Simulation summary

- GeP₂ [#62]: r2SCAN ρ 3.29 g/cm³, E_coh 3.57 eV/atom
- SrMo2O5 [P2/m]: r2SCAN ρ 6.34 g/cm³, E_compound − E_competing phases 63 meV per atom, E_coh 5.85 eV/atom, total density of states (TDOS) at E_F 0.26 per eV per atom
- Cu₂Al₂O₅ [#12]: r2SCAN ρ 4.98 g/cm³, E_compound − E_competing phases 88 meV per atom, E_coh 5.33 eV/atom
- Mo₂S₅ [#156]: r2SCAN+rVV10 ρ 4.44 g/cm³, E_compound − E_competing phases 21 meV per atom, E_coh 4.74 eV/atom
- ZrAs2Se5 [P-3m1]: r2SCAN+rVV10 ρ 5.45 g/cm³, E_compound − E_competing phases 28 meV per atom, E_coh 3.85 eV/atom
- SrInRuO₅ [#19]: r2SCAN ρ 6.27 g/cm³, E_coh 4.99 eV/atom
- AlNbO₃ [#194]: r2SCAN ρ 5.46 g/cm³, E_compound − E_competing phases 107 meV per atom, E_coh 6.55 eV/atom, total density of states (TDOS) at E_F 0.18 per eV per atom
- GeS₄ [#43]: r2SCAN+rVV10 ρ 2.39 g/cm³, E_compound − E_competing phases 25 meV per atom, E_coh 3.49 eV/atom